Simulation summary

Al4Ba6O15Sc2 (P2/c, monoclinic)
functional: DFT (r2SCAN)
electron effective mass along the a axis: 0.50 m_e
electron effective mass along the b axis: 0.88 m_e
effective electron mass in the c direction: 1.5 m_e

Cl5MnRb3 (I4/mcm, tetragonal)
functional: r²SCAN+U+rVV10
magnetic moment per atom: 0.00 μB/atom

CaNi12P6 (R-3m, rhombohedral)
functional: DFT (r2SCAN)
density of electronic states at ε_F: 0.61 per eV per atom

ordered Ta0.5Nb0.5PtGa (Pm, monoclinic)
functional: r²SCAN+SOC
SOC-corrected r2SCAN band gap: 0.79 eV

GaLa2Te (P4/mmm, tetragonal)
functional: r²SCAN+rVV10
density of states at the Fermi level with spin-orbit coupling: 0.75 per eV per atom

ReS4Tc (P-1, triclinic)
functional: r²SCAN+rVV10
m* of holes at 15° from the c-axis: 0.89 m_e
m_h* (19° from b*): 1.3 m_e
hole band mass in a direction inclined at 15° to [100]: 1.8 m_e

O2Te4V3 (C2/m, monoclinic)
functional: hybrid DFT (HSE06)
theoretical band gap: 0.00 eV

K3Nb8O21 (P63/mcm, hexagonal)
functional: DFT (r2SCAN)
first-neighbor distance r(Nb–O): 1.91 Å
first-neighbor distance r(K–O): 2.83 Å

NiAs-type CoSe
functional: DFT (r2SCAN)
bandwidth of hyperbolic dispersion: 0.00 eV
absorptive part ε_2 of the interband dielectric function averaged from 800 to 2500 nm: 17

ordered Rb0.5K0.5ZnAs (P-3m1, trigonal)
functional: r²SCAN+rVV10
energy spacing of the two uppermost valence bands: 0.00 eV

AsBrF3Rb (P-1, triclinic)
functional: DFT (r2SCAN)
4p-projected electron count per Rb site in the occupied bands: 6.0
occupied Rb 4p band center relative to the valence band maximum: -8.97 eV
4s-projected electron count per As site in the occupied bands: 1.6
occupied As 4s band center relative to the valence band maximum: -7.76 eV
4p-projected electron count per As site in the occupied bands: 1.4
occupied As 4p band center relative to the valence band maximum: -4.84 eV

BaGa4Rh (Pmma, orthorhombic)
functional: DFT (r2SCAN)
elastic stiffness C44: 31.7 GPa
elastic stiffness C55: 19.8 GPa
elastic stiffness C66: 51.6 GPa

CeI6In2Rb (R3, rhombohedral)
functional: r²SCAN+U
absolute local spin moment on Ce including SOC: 1.02 Bohr magnetons
total spin magnetization with SOC: 0.99 μB per formula unit

GaSeY2 (R-3m, rhombohedral)
functional: DFT (r2SCAN)
interband contribution to ε_2 at 3 eV: 6.4
interband contribution to ε_2 at 5 eV: 6.8

AgAl2Zn5 (Pbam, orthorhombic)
functional: DFT (r2SCAN)
interband contribution to ε_2 at 3 eV: 13
interband contribution to ε_2 at 5 eV: 2.0

Ag4AuBa2Ga3 (P-4m2, tetragonal)
functional: DFT (r2SCAN)
bare intraband plasma frequency ħω_p: 4.09 eV
lowest bare plasma energy over all polarisations: 3.10 eV
position of the lowest plasmon resonance: 8.30 eV
negative of the ratio of the real to the imaginary part of the permittivity at 633 nm: 0.66
solar-weighted absorptance of an optically thick sample: 33 %
daylight transmittance of a 10 nm film: 31 %

AgBiCeS4 (Imma, orthorhombic)
functional: r²SCAN+rVV10
E above hull: 53 meV/atom
E_coh: 4.22 eV atom⁻¹
mass per unit volume: 5.35 g cm⁻³
formation energy E_f calculated with spin–orbit coupling (SOC): -0.975 eV atom⁻¹

La15Ge9O (P63mc)
functional: DFT (r2SCAN)
μ_0M: 0.043 T
DOS spin polarization at E_F: 20 %

AsCrRh5 (P4/mmm, tetragonal)
functional: DFT (r2SCAN)
magnetic moment per atom: 0.00 μB/atom

MnO12Pu3Tl4 (Im-3m, cubic)
functional: r²SCAN shifted to the HSE06 gap
long-wavelength refractive index: 2.82
optical permittivity ε_opt: 7.96
refractive index at 589 nm: 2.68
direct absorption edge (α = 1 μm⁻¹): 1.70 eV
theoretical E_onset − E_g: 0.14 eV
direct absorption edge (α = 10 μm⁻¹): 1.75 eV

Cl8Cs2Hg2Pd (C2/m, monoclinic)
functional: hybrid DFT (HSE06)
theoretical band gap: 3.41 eV

CoPtW (Imm2, orthorhombic)
functional: DFT (r2SCAN)
5d-projected electron count per W site in the occupied bands: 5.0
centroid of the occupied W 5d PDOS (E_F = 0): -3.27 eV
3d-projected electron count per Co site in the occupied bands: 7.8
centroid of the occupied Co 3d PDOS (E_F = 0): -2.09 eV
5d-projected electron count per Pt site in the occupied bands: 8.8
centroid of the occupied Pt 5d PDOS (E_F = 0): -4.53 eV

Ga3N3Sc2Zr4 (C2/c, monoclinic)
functional: DFT (r2SCAN)
ΔH_f: -1.31 eV atom⁻¹

Cs2Pb2PaS6 (C2/m)
functional: r²SCAN+rVV10
optical absorption per unit volume of a small spherical particle in water between 400 and 700 nm: 4.1 μm²/μm³
optical absorption per unit volume of a small spherical particle in water between 700 and 1350 nm: 4.5 μm²/μm³